At the ωB97M-V/C-PCM//B3LYP-D4 level, the aqueous cleavage of the P-O bond of [PH(O)2-OPH(O)2]²⁻ by water (+3 explicit H2O, pure H2O, associative) (remark: this method missed its lab check; continuum solvation is poor at so high a charge) shows a ΔG(separated reactants → reactant complex) at 25 °C of -11.9 kJ/mol, a free energy of activation from the separated reactants to the first transition state at 25 °C (P–O bond formation with 2 hydrogen transfers) of 116.1 kJ/mol, a free energy ΔG of the reaction intermediate referenced to infinitely separated reactants (adduct, 25 °C) of 94.7 kJ/mol and a Gibbs energy ΔG of the post-reactive complex relative to the reactants at infinite separation (25 °C) of -37.1 kJ/mol.
At the ωB97M-V/SMD//B3LYP-D4 level, hydrolytic cleavage of the tin–oxygen bond of the SnO2 model compound Sn(OH)3-OSn(OH)3 by H2O in an aqueous medium (no further explicit waters, etchant at 1 mol/L, hydrolysis) (remark: this method missed its lab check; includes the metal's uptake of water; the metal may hold too few waters; forms with a further bridge, which can be much lower, were left out) shows a ΔG(separated reactants → reactant complex) at 25 °C of -13.5 kJ/mol, a free energy change from the separate reactants to the Sn-O bond-breaking transition state at 25 °C of 22.9 kJ/mol and a Gibbs energy ΔG of the post-reactive complex relative to the reactants at infinite separation (25 °C) of 18.8 kJ/mol.
At the PBE0-D3(BJ)/SMD//B3LYP-D4 level, the acid hydrolysis of the Si–C bond in SiF3-CH(SiH3)2 (a cluster model of SiC or SiCO) by H3O⁺ in aqueous solution (with 3 extra explicit water molecules and 1 M etchant, via an associative route) (remark: this method missed its lab check; probably too high, as the hydronium must stay beside the bond) shows a ΔG(separated reactants → reactant complex) at 25 °C of 34.2 kJ/mol, a free energy of activation from the separated reactants to the first transition state at 25 °C (Si–O bond formation with 2 hydrogen transfers) of 81.1 kJ/mol, a free energy ΔG of the reaction intermediate referenced to infinitely separated reactants (adduct, 25 °C) of 73.6 kJ/mol, a Gibbs energy of the second transition state relative to the separated reactants (Si-O forms, Si-C breaks and H transfer, 25 °C) of 186.7 kJ/mol and a Gibbs energy ΔG of the post-reactive complex relative to the reactants at infinite separation (25 °C) of -20.8 kJ/mol.
At the ωB97M-V/C-PCM//B3LYP-D4 level, aqueous-phase HF attack cleaving the B–O linkage of a BF2-OSi(OH)3 cluster representing borosilicate glass (with 3 extra explicit water molecules and 1 M etchant, via an associative route) (remark: this method missed its lab check) shows a ΔG(separated reactants → reactant complex) at 25 °C of 14.2 kJ/mol, a free energy ΔG of the reaction intermediate referenced to infinitely separated reactants (adduct, 25 °C) of -37.7 kJ/mol and a Gibbs energy ΔG of the post-reactive complex relative to the reactants at infinite separation (25 °C) of -28.1 kJ/mol.
At the r2SCAN-D4/SMD//B3LYP-D4 level, the aqueous cleavage of the Si-H bond of Si(OSiH3)3-H (a cluster model of silicon's native oxide) by HF2⁻ with NH4⁺ (3 further explicit waters, etchant at 1 mol/L, its parts already together, associative path) (remark: this method missed its lab check) shows a ΔG(separated reactants → reactant complex) at 25 °C of 31.3 kJ/mol, a first transition-state free energy referenced to the reactants at infinite separation (silicon–fluorine bond formation, 25 °C) of 47.0 kJ/mol, a free energy ΔG of the reaction intermediate referenced to infinitely separated reactants (adduct, 25 °C) of 30.3 kJ/mol, a Gibbs energy of the second transition state relative to the separated reactants (Si-F forms, Si-H breaks and H transfer, 25 °C) of 65.0 kJ/mol and a Gibbs energy ΔG of the post-reactive complex relative to the reactants at infinite separation (25 °C) of -86.1 kJ/mol.
At the LC-ωPBE-D3(BJ)/SMD//B3LYP-D4 level, F⁻-induced Ge–Si bond scission in the SiGe model cluster GeF3-SiH3 in water (with 3 extra explicit water molecules and 1 M etchant, via an associative route) (remark: this method missed its lab check) shows a ΔG(separated reactants → reactant complex) at 25 °C of 46.2 kJ/mol, a ΔG(INT1, adduct) at 25 °C relative to separated reactants of -7.2 kJ/mol, a G(TS2) − ΣG(isolated reactants) for the Ge–O bond-forming step at 25 °C of 4.1 kJ/mol, a relative Gibbs energy of the adduct INT2 (25 °C, separated reactants as zero) of 3.0 kJ/mol, a G(TS3) − G(separated reactants) at 25 °C for Ge–Si bond breaking with 2 H transfers of 156.2 kJ/mol and a Gibbs energy ΔG of the post-reactive complex relative to the reactants at infinite separation (25 °C) of -30.0 kJ/mol.
At the ωB97M-V/SMD//B3LYP-D4 level, Si–O bond cleavage in Si(OH)3-OTi(OH)3 (titanium silicate cluster model) by OH⁻ in aqueous solution (with 3 extra explicit water molecules and 1 M etchant, via an associative route) (remark: this method missed its lab check; includes the metal's uptake of water; the metal may hold too few waters; forms with a further bridge, which can be much lower, were left out) shows a ΔG(separated reactants → reactant complex) at 25 °C of -55.1 kJ/mol, a free energy of activation from the separated reactants to the first transition state at 25 °C (Si–O bond formation with 2 hydrogen transfers) of 26.5 kJ/mol, a free energy ΔG of the reaction intermediate referenced to infinitely separated reactants (adduct, 25 °C) of -6.0 kJ/mol, a Gibbs free energy of TS2 (Si–O bond cleavage) relative to the separated reactants at 25 °C of 5.8 kJ/mol and a Gibbs energy ΔG of the post-reactive complex relative to the reactants at infinite separation (25 °C) of -29.9 kJ/mol.
At the ωB97M-V/SMD//B3LYP-D4 level, the aqueous cleavage of the Ge-O bond of Ge(OH)F2-OGe(OH)3 (a cluster model of GeO2) by water (3 further explicit waters, in pure water, associative path) (remark: this method missed its lab check) shows a ΔG(separated reactants → reactant complex) at 25 °C of 6.4 kJ/mol, a first transition-state free energy referenced to the reactants at infinite separation (germanium–oxygen bond formation, 25 °C) of 11.4 kJ/mol, a ΔG(INT1, adduct) at 25 °C relative to separated reactants of -7.4 kJ/mol, a G(TS2) − ΣG(isolated reactants) for the Ge–O bond-forming step at 25 °C of -1.5 kJ/mol, a relative Gibbs energy of the adduct INT2 (25 °C, separated reactants as zero) of -13.5 kJ/mol and a G_rel of the 3rd intermediate (adduct, T = 25 °C, zero at isolated reactants) of 7.5 kJ/mol.
At the r2SCAN-D4/SMD//B3LYP-D4 level, Si-N bond breaking by H2O (H3PO4-assisted, aqueous, Si3N4 cluster model Si(NHSiH3)(OH)2-NHSiH3) (with 3 extra explicit water molecules and 1 M etchant, via an associative route) (remark: this method missed its lab check) shows a ΔG(separated reactants → reactant complex) at 25 °C of 14.8 kJ/mol, a first transition-state free energy referenced to the reactants at infinite separation (silicon–oxygen bond formation, 25 °C) of 46.5 kJ/mol, a ΔG(INT1, adduct) at 25 °C relative to separated reactants of 29.0 kJ/mol, a relative Gibbs energy of the adduct INT2 (25 °C, separated reactants as zero) of 20.0 kJ/mol, a Gibbs energy ΔG of transition state 3 (hydrogen transfer step) with respect to infinitely separated reactants at 25 °C of 26.6 kJ/mol and a G_rel of the 3rd intermediate (adduct, T = 25 °C, zero at isolated reactants) of -1.7 kJ/mol.
According to PBE0-D3(BJ)/SMD//B3LYP-D4, the aqueous cleavage of the Ge-Ge bond of GeH3-GeH3 (a cluster model of germanium) by HF2⁻ (3 further explicit waters, etchant at 1 mol/L, direct path with no adduct) (remark: this method missed its lab check) has a ΔG(separated reactants → reactant complex) at 25 °C of 29.1 kJ/mol, a Gibbs free energy of the intermediate (bond cleaved, new group on the central atom) relative to the separated reactants at 25 °C of 146.0 kJ/mol and a Gibbs energy ΔG of the post-reactive complex relative to the reactants at infinite separation (25 °C) of 43.8 kJ/mol.
According to r2SCAN-D4/SMD//B3LYP-D4, the aqueous cleavage of the Ge-O bond of Ge(OH)3-OH by F⁻ (3 further explicit waters, etchant at 1 mol/L, associative path) (remark: this method missed its lab check) has a ΔG(separated reactants → reactant complex) at 25 °C of 5.9 kJ/mol, a first transition-state free energy referenced to the reactants at infinite separation (germanium–fluorine bond formation, 25 °C) of 17.0 kJ/mol, a ΔG(INT1, adduct) at 25 °C relative to separated reactants of 3.6 kJ/mol, a relative Gibbs energy of the adduct INT2 (25 °C, separated reactants as zero) of 50.2 kJ/mol, a TS3 free energy vs. free reactants (H transfer with Ge-O bond rupture, 25 °C) of 52.1 kJ/mol and a Gibbs energy ΔG of the post-reactive complex relative to the reactants at infinite separation (25 °C) of 3.3 kJ/mol.
According to ωB97M-V/C-PCM//B3LYP-D4, the cleavage of the Si–C bond in Si(OH)3-CH2SiH3 (model cluster for SiC or SiCO) by aqueous F⁻ (1 further explicit water, etchant at 1 mol/L, associative path) (remark: this method missed its lab check; with so few waters the separated reactants lie too high, so the etchant seems too reactive) has a ΔG(separated reactants → reactant complex) at 25 °C of -14.8 kJ/mol, a first transition-state free energy referenced to the reactants at infinite separation (silicon–fluorine bond formation, 25 °C) of 14.3 kJ/mol, a free energy ΔG of the reaction intermediate referenced to infinitely separated reactants (adduct, 25 °C) of 2.8 kJ/mol, a Gibbs free energy change ΔG on going from the separated reactants to the second TS (Si–C scission and hydrogen transfer) at 25 °C of 89.4 kJ/mol and a Gibbs energy ΔG of the post-reactive complex relative to the reactants at infinite separation (25 °C) of -72.4 kJ/mol.